Computed values

According to DFT-LDA, Ga2Al2SbAs3 in Fmm2 (remark: doubtful: it includes the strain energy of another functional's geometry) has a ΔE_mix vs. P-4m2 GaAlSb2 and P-4m2 GaAlAs2 of 17.34 meV atom⁻¹.